Within DFT-r2SCAN, Hf<sub>2</sub>LuCo<sub>9</sub> [R-3m] is found to have a spin polarisation near the Fermi level of -56.54 % and a largest spin moment on one atom of 1.701 μB.